r2SCAN meta-GGA predicts that Cd3Hg3S4Te2 (P3m1) (remark: doubtful) has an isotropic average of the lattice thermal conductivity tensor at 300 K of 0.792 W/m·K, a phonon thermal conductivity along the c-axis at 300 K of 0.353 W/m·K and a mean κ_lat of the monoisotopic crystal at T = 300 K of 0.800 W/m·K.